Computed values

Task: estimate the r²SCAN result for the (010) PtPdSi surface (space group Amm2, No. 38) (thickness t = 9.3 Å).
Answer: mean distance to the nearest neighbour 2.426 Å and shortest distance between two atoms 2.295 Å

Task: estimate the r²SCAN+rVV10 result for the point defect I(i)[0] in SrHOI (space group P6_3mc, No. 186) (32-atom supercell, referenced to the pure elements).
Answer: formation energy 2.00 eV

Task: estimate the B3LYP result for the point defect Pb(Al) (site 2 of 4) in InGa3Al4P8 (space group R3m, No. 160) (1-in-12 replacement) (remark: doubtful: the k-mesh, or the interpolation on it, may be too coarse).
Answer: calculated widest gap near the Fermi level 0.713 eV, net spin moment of the cell 1 μB and largest spin moment on one atom 0.116 μB

Task: estimate the WC result for the point defect C(B) in AlB2-type MoB2 (1-in-16 replacement).
Answer: density of states within about 0.4 eV of the Fermi level 0.464 states/eV per atom